Computed values

RuPrNaH6 (#216) was studied in SCAN+rVV10, where its volume equals 10.1 Å³ per atom.
Within HSE06, Gd3Si7 (#65) is found to have a volume of 19.2 Å³ per atom.
Within r2SCAN+D3(BJ), trifluoromethyl iodide (#36) (under biaxial strain of +0.75% in the (010) plane) is found to have a volume of 19.7 Å³ per atom.
ScBiAu2Se4 (#38) was studied in vdW-DF-cx, where its volume equals 26.6 Å³ per atom.